Simulation summary

We ran PBEsol at r2SCAN's lattice on a silicon antisite on the carbon site neighboring interstitial carbon in 4H-carborundum (4H host, C1-symmetric defect of net charge 0) and found that its length of the defect's C-C bond is 1.470 Å.

We ran r2SCAN on a carbon-for-oxygen substitution neighboring a carbon-for-oxygen substitution in m-hafnium(IV) oxide (net charge 0, O site (CN = 4) + O site (CN = 3), symmetry C1) and found that its length of the defect's C-C bond is 1.386 Å and its total spin magnetic moment is 0 μB.